| Formula | Symmetry | System | Functional | Result |
|---|---|---|---|---|
| Mg6SnAl | P4/mmm | on the lattice of Mg6GaAl | PBEsol | elastic stiffness constant C33 95.38 GPa; VRH Poisson's ratio 0.295; aggregate compressional wave velocity VP 5.564 km s⁻¹; shear sound speed (polycrystalline) 2.999 km s⁻¹; θD from elastic constants 365.1 K |
| NiCu7 | I4/mmm | - | PBEsol | elastic stiffness constant C33 218.4 GPa; elastic stiffness constant C44 100.8 GPa; VRH Poisson's ratio 0.337; aggregate compressional wave velocity VP 5.296 km s⁻¹; shear sound speed (polycrystalline) 2.628 km s⁻¹; θD from elastic constants 392.9 K |